TaNb3Ni2 in Fmm2; r²SCAN; average bond length from Nb to its 15 closest atoms: 2.988 angstrom